Q: What does r2SCAN give for trigonal BiRuTcO6 in P-31c, No. 163?
A: The volume is 12.9 Å³/atom.